First-principles data

* RhPdP (Pnma), (100) surface, ending in Pd over Rh: r²SCAN surface energy 1.51 J m⁻²
* Mn2FeGe3 (Cmmm, No. 65), (001) surface plane, half a layer of Ge termination above Mn2FeGe: r²SCAN surface energy 1.53 J m⁻²
* CoIr3 (I4/mmm, No. 139), (101) surface plane, half a layer of Co termination above Ir: r²SCAN surface energy 2.96 J m⁻²
* NbNiGe (Pnma, No. 62), (210) surface plane, Ge termination above Nb: r²SCAN surface energy 1.97 J m⁻²
* Mn3Ni (P63/mmc, No. 194), (10-10) surface plane, MnNi termination above 2 Mn: r²SCAN surface energy 1.92 J m⁻²
* Na2Cr2O7 (P-1), (011) surface, ending in O over O and 2 O: r²SCAN surface energy 0.25 J m⁻²
* Sm (Fm-3m), (111) surface, ending in Sm over Sm: r²SCAN surface energy 0.95 J m⁻²
* MoO3 (molybdic anhydride) (Cmcm, No. 63), (010) surface plane, 2 O termination above Mo: r²SCAN surface energy 0.39 J m⁻²